First-principles data

Crystal, Space group, Case, Theory, Remark, Result
TaW2Mo, Pmmm, "neutral vacancy on the W sublattice (next to 4 Ta and 4 W), supercell size: 32 atoms", DFT (r2SCAN), -, density of states N(E) averaged over approximately E_F ± 0.4 eV 0.555 states/eV per atom
Be2Zn5S4Se3, R3m, "I substituting for Se (site 1 of 3), 1 in 9", DFT (r2SCAN), -, a 3.797 angstrom; lattice parameter c 66.06 angstrom; average distance from the dopant site to its 4 nearest neighbors 2.787 angstrom; volume change per atom 1.343 %
La2Pd6Sn, P-3m1, "(10-11) surface, 7.7 Å film", mBEEF, -, theoretical band-gap energy 0.0 eV
URh2Ge2, P4/nmm, "(100) surface, 6.2-Å-thick slab", rVV10, not the ground state; doubtful: it includes the strain energy of another functional's geometry, γ_surf 1.5 J/m²
Sc6Ir5Pt, Cmmm, "(010) surface, 13.3-Å-thick slab", r2SCAN+SOC, -, density of states N(E) averaged over approximately E_F ± 0.2 eV 0.631 states/eV per atom
W2Mo, Cmcm, "(010) surface, 13.3 Å film", DFT (r2SCAN), -, work function Φ 4.7 eV
TiSi2C3, P3m1, -, PET-MAD-S 1.6+D3(BJ) (machine-learned potential), -, E_f -0.3 eV/atom
ScSe, P-6m2, "I substituting for Se, 1 in 18", DFT (r2SCAN), -, ΔE_sub 1.8 eV